Crystal	Space group	Case	Functional	Remark	Result
single interstitial Mo atom in a-SrTiO3	-	defect charge +2, EF at mid-gap, mean over cells (lowest-energy site in each)	PBEsol on r²SCAN geometries	not checked against measurements; a learned potential made the glass; charge or spin leaves the guest in some cells; this method may prefer other sites	solution energy (against bulk Mo) 1.23 eV; solution energy (against a free Mo atom) -5.89 eV
ordered Hf0.5Zr0.5O2	Pc	Mg_Hf–Si_Hf center, polar orthorhombic phase, Hf and Zr in alternate (001) planes, charge -2, C1 symmetry, local vibrational mode: the 2nd highest of 3	HSE06 at r²SCAN's lattice	its lab check passed, but had no case like this	harmonic wavenumber 900 cm-1
Se-site-doped 2H-MoSe2 (P63/mmc) with an atomic ratio O/(Se + O) of 2.08% (6.7×10²⁰ cm⁻³)	-	layered bulk, neutral dopants in a periodic supercell, undoped r2SCAN+rVV10 lattice parameters, without SOC	TASK on r²SCAN+rVV10 geometries	not checked against measurements	number of free carriers per dopant in the host's bands 0.00
reaction Hf(CH3)2Cp2* → Hf(CH2)(CH3)Cp2* + H* on Hf/N-terminated HfN(100)	-	-	r²SCAN+rVV10//rev-vdW-DF2	the same calculation in rev-vdW-DF2 missed its lab check; an adsorbed state has a lower form, perhaps behind a barrier; the barrier may be too low, as DFT didn't follow the whole path	activation barrier from the adsorbed reactant 1.05 eV